reconstructed bare β-Si3N4(0001), one impact of a neutral 25 eV C atom, 0° off-normal, 0 K slab, initial line of flight 1.78 Å from N (z = 0.8 Å) and 0.46 Å from Si (z = 1.9 Å), depth z positive into the slab from the outermost host atom
functional: r²SCAN molecular dynamics
remark: one trajectory, not a mean
kinetic energy (KE) of the substrate atoms at a simulation time of 20.5 fs: 10.18 eV
kinetic energy (KE) of the substrate atoms at a simulation time of 26.3 fs: 10.30 eV
kinetic energy (KE) of the substrate atoms at a simulation time of 74.5 fs: 9.92 eV
kinetic energy (KE) of the substrate atoms at a simulation time of 171.4 fs: 8.73 eV
kinetic energy (KE) of the substrate atoms at a simulation time of 292.5 fs: 6.07 eV
kinetic energy (KE) of the substrate atoms at a simulation time of 450.8 fs: 4.08 eV

CH3C(O)CC(CH3)O adsorbed on the Co/Si termination of CoSi2(110)
functional: RPBE//rev-vdW-DF2
remark: the same calculation in rev-vdW-DF2 missed its lab check; the surface itself rearranges
formation energy (gas-phase references: CH4, H2O, H2): 6.24 eV